DFT (r2SCAN) predicts that Sr2CuZnGa2 (space group Ibam) has a width of hyperbolic range of 0.00 eV and a mean interband ε2 from 800 to 2500 nm of 19. DFT (r2SCAN) predicts that Ca5Cu3 (space group I4/mcm) has a width of hyperbolic range of 0.00 eV and a mean interband ε2 from 800 to 2500 nm of 38. DFT (r2SCAN) gives Mg8Rh2Au (space group C2/m) a width of hyperbolic range of 0.00 eV and a mean interband ε2 from 800 to 2500 nm of 40. DFT (r2SCAN) gives AcMg4In2 (space group R-3m) a width of hyperbolic range of 0.00 eV and a mean interband ε2 from 800 to 2500 nm of 30. DFT (r2SCAN) predicts that La6N5S (space group C2/m) has a width of hyperbolic range of 0.00 eV and a mean interband ε2 from 800 to 2500 nm of 0.73. DFT (r2SCAN) gives MgPdSn2 (space group P2_1/m) a width of hyperbolic range of 0.00 eV and a mean interband ε2 from 800 to 2500 nm of 47. DFT (r2SCAN) gives Sr3Au4Al2 (space group C2/m) a width of hyperbolic range of 0.00 eV and a mean interband ε2 from 800 to 2500 nm of 38. DFT (r2SCAN) predicts that La3NiCu3 (space group Imm2) has a width of hyperbolic range of 0.00 eV and a mean interband ε2 from 800 to 2500 nm of 45. DFT (r2SCAN) predicts that Nb2NiZn3 (space group P63/mmc) has a width of hyperbolic range of 0.00 eV and a mean interband ε2 from 800 to 2500 nm of 51. DFT (r2SCAN) gives Mg3ZrRh4 (space group R-3m) a width of hyperbolic range of 0.00 eV and a mean interband ε2 from 800 to 2500 nm of 30. DFT (r2SCAN) gives La8Ag2Al (space group C2/m) a width of hyperbolic range of 0.00 eV and a mean interband ε2 from 800 to 2500 nm of 53. DFT (r2SCAN) gives ScMgZrPd (space group P4mm) a width of hyperbolic range of 0.00 eV and a mean interband ε2 from 800 to 2500 nm of 44.